Simulation summary

1. SnGeS4 in I-4, +2.4% uniaxial strain along [100], other dimensions held: mBJ electron effective mass m* 0.58 m_0